Computed values

Task: estimate the r2SCAN with HSE06's shift result for amorphous Ga2Ge5S3 (remark: a learned potential made the glass; this method failed a lab check: Tauc gap, between like materials).
Answer: theoretical Tauc gap 0.740 eV

Task: estimate the r2SCAN with HSE06's shift result for amorphous B15.8Si12.4Y9.4O62.5 (remark: a learned potential made the glass).
Answer: theoretical Tauc gap 6.81 eV and refractive index at 633 nm 1.649

Task: estimate the r2SCAN with HSE06's shift result for amorphous Si25Zr8.3O66.7 (remark: a learned potential made the glass).
Answer: theoretical Tauc gap 5.93 eV and refractive index at 633 nm 1.601

Task: estimate the r2SCAN with HSE06's shift result for amorphous Al25.1Si6.4Zr6O62.5 (remark: a learned potential made the glass).
Answer: theoretical Tauc gap 5.47 eV and refractive index at 633 nm 1.760

Task: estimate the r2SCAN with HSE06's shift result for amorphous Si32.2B10.2O13.8N43.8 (remark: a learned potential made the glass).
Answer: theoretical Tauc gap 4.63 eV and refractive index at 633 nm 1.923

Q: What does r2SCAN with HSE06's shift give for amorphous Zn18.5Si7.4W7.4Ge3.7O63 (remark: a learned potential made the glass)?
A: The theoretical Tauc gap is 4.31 eV and the refractive index at 633 nm is 1.816.

Q: What does r2SCAN with HSE06's shift give for amorphous Si62Y22B16 oxynitride with 25% N (remark: a learned potential made the glass)?
A: The theoretical Tauc gap is 4.94 eV and the refractive index at 633 nm is 1.757.

Q: What does r2SCAN with HSE06's shift give for amorphous Si90Mg10 oxynitride with 16% N (remark: a learned potential made the glass)?
A: The theoretical Tauc gap is 6.27 eV and the refractive index at 633 nm is 1.597.

Q: What does r2SCAN with HSE06's shift give for amorphous Sb2Se3 (remark: a learned potential made the glass; this method failed a lab check: Tauc gap, between like materials)?
A: The theoretical Tauc gap is 1.43 eV.

Q: What does r2SCAN with HSE06's shift give for amorphous Zr49Ti46Al5 oxide (remark: a learned potential made the glass)?
A: The theoretical Tauc gap is 4.19 eV and the refractive index at 633 nm is 2.269.

Q: What does r2SCAN with HSE06's shift give for amorphous Si16.4P9.8B6.6O67.2 (remark: a learned potential made the glass)?
A: The theoretical Tauc gap is 7.77 eV and the refractive index at 633 nm is 1.501.

Task: estimate the r2SCAN with HSE06's shift result for amorphous In31Zn26Ge23W20 oxide (remark: a learned potential made the glass).
Answer: theoretical Tauc gap 3.73 eV and refractive index at 633 nm 1.975

Q: What does r2SCAN with HSE06's shift give for amorphous Si59K30P11 oxide (remark: a learned potential made the glass)?
A: The theoretical Tauc gap is 6.43 eV and the refractive index at 633 nm is 1.467.

Task: estimate the r2SCAN with HSE06's shift result for amorphous Si19.9Al7.1Y6.8Zr3.8O51.2N11.2 (remark: a learned potential made the glass).
Answer: theoretical Tauc gap 4.80 eV and refractive index at 633 nm 1.766

Task: estimate the r2SCAN with HSE06's shift result for amorphous Sb28Si14Se58 (remark: a learned potential made the glass; this method failed a lab check: Tauc gap, between like materials).
Answer: theoretical Tauc gap 1.45 eV

Q: What does r2SCAN with HSE06's shift give for amorphous Si22.1Al6.9Ge5.5O65.5 (remark: a learned potential made the glass)?
A: The theoretical Tauc gap is 5.46 eV and the refractive index at 633 nm is 1.511.